First-principles data

With r²SCAN, we obtain for cleavage through a sheet of Te on Cu sites in the (111) plane of Cu (No. 225) (Te coverage 4.52 atoms nm⁻² or 1 per 4 primitive 1×1 cells, no net cell charge, cleavage through a 2.06 Å interlayer gap) (remark: this method missed its lab check) a change in the relaxed work of separation per Te atom (its segregation energy from the crystal to the new surface, negative if it embrittles) of -2.93 eV and a relative change in the relaxed work of separation (from the pure crystal's) of -67.5 %.